Computed values

O diffusion toward the bulk at the Al-terminated NiAl(100) surface, O coverage 1.5 atoms/nm², from the most stable surface site to the most stable subsurface site up to 2.15 Å deep; rev-vdW-DF2 (remark: not checked against measurements; run without spin, though it may be magnetic); overall ΔE‡ (no ZPE correction) 3.14 eV; change in the energy barrier on including zero-point energy -0.03 eV; pre-exp. factor (300 °C) 5e+12 s⁻¹
mono-H-terminated Si(111), one H per top-layer Si, etch step (*Si)SiF3 + F(g) → *Si• + SiF4(g) (F• breaking the last Si-Si back bond), cell area 1.15 nm²; RPBE//r2SCAN+rVV10 (remark: r2SCAN+rVV10 missed its lab check on barriers; its electronic state is in doubt; no saddle was found; semilocal DFT tends to lower or remove radicals' barriers); Ea,overall (largest rise from any state to a later one, incl. desorption) 0.00 eV
Ge(100)(2×1) with two H atoms per dimer (one on each Ge), etch step (*Ge)2(*GeH)GeH + F2(g) → (*Ge)2(*GeH)GeF + HF(g) (F2 replacing H), in-plane cell area of 1.28 nm²; r2SCAN+rVV10 (remark: this method missed its lab check on barriers; a lower path may exist; for an etchant aimed at that atom, though a free one may go elsewhere; no saddle was found; the molecule's second half may instead land elsewhere or escape); effective activation energy Ea,eff (largest rise from any state to any subsequent state, desorption included) 0.21 eV
monoclinic HfO2(-111) ALD starting surface with 2.3 terminal hydroxyls and 2.3 bridging hydroxyls (OH) per nm², reaction O-H* + Cu(dmap)2 → O-Cu(dmap)* + Hdmap (first ligand exchange; dmap = 1-dimethylamino-2-propoxo), surface supercell of 1.31 nm²; ωB97M-V//r2SCAN+rVV10 (remark: r2SCAN+rVV10 missed its lab check on barriers; the path ends above the lowest product, and the step's own rise may be far lower); Ea,overall incl. desorption (largest energy increase from any state to a later one) 2.32 eV
S diffusion toward the bulk at the N-terminated (10-11) face of ε-phase TaN, 1.2 S atoms/nm² coverage, out of the favoured surface site into the favoured site 2.15 to 4.3 Å below the surface; BEEF-vdW on rescaled rev-vdW-DF2 geometries (remark: not checked against measurements; the saddle leads to a state with a displaced host atom); overall ΔE‡ (no ZPE correction) 9.66 eV
fluorinated alpha-Al2O3(0001), 15.3 F/nm², ligand transfer F* + Al(C2H5)3 → C2H5* + AlF(C2H5)2, which hands C2H5 to a top Al atom (originally bonded to 3 O and 3 F), cell area 1.37 nm²; RPBE//r2SCAN+rVV10 (remark: r2SCAN+rVV10 missed its lab check on barriers; a surface atom is also pulled from its site; the product has a lower form); Ea,overall (largest rise from any state to a later one, incl. desorption) 2.23 eV
inward migration of atomic oxygen at the (10-11) surface of ruthenium, 1.5 O/nm², most stable site at depth ≤ 2.15 Å → most stable site at 2.15–4.3 Å depth; RPBE on rescaled rev-vdW-DF2 geometries (remark: the same calculation in rev-vdW-DF2 missed its lab check); overall ΔE‡ (no ZPE correction) 2.18 eV
O diffusion toward the bulk at the Si-terminated NbSi2(10-12) surface, most weakly bound O adatom at a coverage of 9.8 atoms/nm² (10 per cell), the rest remaining adsorbed, from its most stable surface site to its most stable subsurface site within 2.15 Å of the surface; RPBE on rescaled rev-vdW-DF2 geometries (remark: not checked against measurements; the layer reconstructs the surface, and other reconstructions may be lower; metastable, as a structure with one of the layer's atoms under the surface lies lower; the saddle leads to a state with another adatom moved); overall ΔE‡ (no ZPE correction) 2.18 eV